First-principles data

Sr2CaO3 (space group P-3m1), +1% biaxial strain in the (0001) plane, other dimensions held by rigid-ion Morse (force field) -> lowest optical phonon frequency at Γ (imaginary shown as negative) 106.4 cm^-1
YTi2TaO8 (space group I-4m2) by PBEsol -> lowest optical phonon frequency at Γ (imaginary shown as negative) 100.0 cm^-1, average high-frequency dielectric constant 5.216, average lattice thermal conductivity at 300 K 3.610 W/mK, phonon thermal conductivity κph in the plane normal to c at 300 K 3.455 W/mK, lattice thermal conductivity κL along c at 300 K 3.919 W/mK, mean phonon thermal conductivity κph at 300 K, excluding phonon-isotope scattering 3.612 W/mK
Mg2Sn4Se5Te (space group P3m1) by MACE-MPA-0 (machine-learned potential) -> lowest optical phonon frequency at Γ (imaginary shown as negative) 28.56 cm^-1
NiAlSn (space group F-43m) by HSE06 -> lowest optical phonon frequency at Γ (imaginary shown as negative) 205.8 cm^-1
LaFBrI (space group R3m) by HSE06+D3 -> lowest optical phonon frequency at Γ (imaginary shown as negative) 73.86 cm^-1
Hg2SnSiAs4 (space group I-4) by r2SCAN -> lowest optical phonon frequency at Γ (imaginary shown as negative) 24.14 cm^-1, average lattice thermal conductivity at 300 K 1.042 W/mK, phonon thermal conductivity κph in the plane normal to c at 300 K 1.131 W/mK, mean phonon thermal conductivity κph at 300 K, excluding phonon-isotope scattering 1.050 W/mK
alpha-Ga2O3 (space group R-3c), +2% biaxial strain in the (10-10) plane by PBEsol -> lowest optical phonon frequency at Γ (imaginary shown as negative) 140.2 cm^-1, average lattice thermal conductivity at 300 K 10.44 W/mK, phonon thermal conductivity κph in the plane normal to c at 300 K 9.820 W/mK, lattice thermal conductivity κL along c at 300 K 11.67 W/mK, mean phonon thermal conductivity κph at 300 K, excluding phonon-isotope scattering 10.50 W/mK [experiment: unstrained Ga2O3 (β, C2/m): thermal conductivity = 21 W/(m K)]
Ca2FeO3 (space group Immm) by r2SCAN (remark: doubtful) -> lowest optical phonon frequency at Γ (imaginary shown as negative) 130.7 cm^-1